MgZn3S2Se2 (space group R3m) was studied in GW (G0W0@HSE06), where its calculated min. direct gap equals 3.231 eV.

Y2H2SeS3 (space group Pm) was studied in HSE06+D3(BJ), where its calculated min. direct gap equals 3.111 eV.